Calculated properties

MS-PBEl predicts that triclinic KCaI₂Br (space group P1, no. 1) has an electron effective mass of 0.38 m₀.
BEEF-vdW gives tetragonal Na₂BaS₂ (space group I4/mmm, no. 139) (remark: doubtful) an electron effective mass of 0.66 m₀.
GLLB-SC predicts that trigonal Sr₂MgTe₃ (space group P3̄m1, no. 164) has an electron effective mass of 0.38 m₀.
r²SCAN gives tetragonal Sr₄PBiO (space group I4mm, no. 107) an electron effective mass of 0.27 m₀.
r²SCAN predicts that tetragonal K₂MgI₄ (space group I4/mmm, no. 139) has an electron effective mass of 0.64 m₀.
r²SCAN gives orthorhombic KCd₂InSe₂S₂ (space group Fmm2, no. 42) an electron effective mass of 0.17 m₀.
r2SCAN+SOC predicts that trigonal LiAgPbF₆ (space group P312, no. 149) has an electron effective mass of 0.76 m₀.
GGA-PBEsol predicts that SnPbInI7 (space group Cm) (remark: doubtful) has an electron effective mass of 0.66 m₀.
r²SCAN gives SrAg2Te2 (space group I4/mmm) an electron effective mass of 0.24 m₀.
HSE06 predicts that tetragonal ordered Ga₀.₈Al₀.₂P₀.₈As₀.₂ (space group I4̄m2, no. 119) has an electron effective mass of 0.36 m₀.
GGA-PBEsol gives trigonal sodium hexachlorotitanate (space group P3̄m1, no. 164) (remark: doubtful) an electron effective mass of 1.88 m₀.
LDA gives monoclinic BiSb₃O₆ (space group Pc, no. 7) an electron effective mass of 0.55 m₀.
r²SCAN predicts that tetragonal TlAlPAs (space group P4̄m2, no. 115) has an electron effective mass of 0.06 m₀.
AM05 predicts that monoclinic dicalcium pyrophosphate (space group C2/m, no. 12) has an electron effective mass of 0.50 m₀.
HSE06 gives hexagonal LaTlO₃ (space group P6₃/mmc, no. 194) an electron effective mass of 0.38 m₀.
vdW-DF2 predicts that orthorhombic ordered LiTa₀.₅Nb₀.₅O₃ (space group Amm2, no. 38) (remark: doubtful) has an electron effective mass of 3.07 m₀.
r²SCAN gives triclinic AlPS₂TeSe (space group P1, no. 1) (SL with (m, n) = (1, 1)) an electron effective mass of 0.75 m₀.
r2SCAN+D3(BJ)-ATM predicts that rhombohedral LuGaAl₂Se₆ (space group R3m, no. 160) has an electron effective mass of 0.21 m₀.
GGA-PBEsol gives monoclinic Ba₂Sr₂AsSbCl₂ (space group P2/m, no. 10) an electron effective mass of 0.40 m₀.
GGA-PBEsol predicts that cubic ordered Hf₀.₇₅Zr₀.₂₅O₂ (space group P4̄3m, no. 215) has an electron effective mass of 0.96 m₀.
GGA-PBEsol gives trigonal Cs₂LiScCl₆ (space group P3̄m1, no. 164) an electron effective mass of 2.76 m₀.
r²SCAN gives orthorhombic zirconium germanate (space group Cmmm, no. 65) an electron effective mass of 0.40 m₀.
r²SCAN predicts that AuAgCl6 (space group R-3) (remark: doubtful) has an electron effective mass of 0.68 m₀.
TASK predicts that rhombohedral Sr₃Bi₂Se₆ (space group R3̄m, no. 166) has an electron effective mass of 0.40 m₀.
HSE06 gives monoclinic ordered Mg₀.₅Cd₀.₂₅Zn₀.₂₅Se (space group Cm, no. 8) an electron effective mass of 0.17 m₀.
SCAN predicts that YSeF (space group P63mc) has an electron effective mass of 1.16 m₀.
HSE06 gives rhombohedral Sn₃SbO₄F₃ (space group R3, no. 146) an electron effective mass of 1.45 m₀.
r²SCAN gives monoclinic Al₂Ga₂SnSb₂Te (space group C2, no. 5) an electron effective mass of 0.16 m₀.
mTASK gives Hg2Zn2Se3Te (space group R3m) an electron effective mass of 0.07 m₀.
r²SCAN gives rhombohedral BeCd₂ZnSe₄ (space group R3m, no. 160) an electron effective mass of 0.14 m₀.
r²SCAN predicts that trigonal MgTlSbCl₆ (space group P312, no. 149) (remark: doubtful) has an electron effective mass of 1.21 m₀.
BEEF-vdW gives rhombohedral NaScCuAgCl₆ (space group R3, no. 146) (remark: doubtful) an electron effective mass of 3.17 m₀.